formula, symmetry, system, method, remark, result
NbTi2Si3C6, P3m1, -, GGA-PBEsol, -, density of states within about 0.4 eV of the Fermi level 0.251 states/eV per atom
tetragonal intermetallic Ni5GaBi, P4/mmm, "neutral Bi_Ni (12-fold site), 28-atom cell, from the pure elements", DFT-LDA, doubtful: it includes the strain energy of another functional's geometry, formation energy 3.3 eV